Computed values

When orthorhombic HfTi$_3$O$_8$ (hafnium titanium oxide) (C222, No. 21) is calculated with LAK, the calculated band gap is 2.87 eV.

When NbSnS4 (P-6m2) is calculated with PBE+D3(BJ), the density is 4.701 g/cm³, the mean distance to the nearest neighbour is 2.537 Å, the lattice constant a is 3.442 Å, the lattice constant c is 11.70 Å and the mean distance from the Nb site to its 6 nearest neighbours is 2.499 Å.

When a two-dimensional crystal of BiSb$_3$Se$_3$Te$_3$ (+3% in-plane uniaxial strain perpendicular to the shortest lattice vector, other dimensions fixed) is calculated with PBE+D3(BJ) (remark: doubtful), the ionization energy is 5.68 eV.

When tetragonal Bi$_2$O$_2$Te (I4/mmm, No. 139) (in the Bi$_2$O$_2$Se lattice) is calculated with DFT-PBEsol, the mean distance to the nearest neighbour is 2.494 Å and the mean distance from the Te site to its 20 nearest neighbours is 3.527 Å.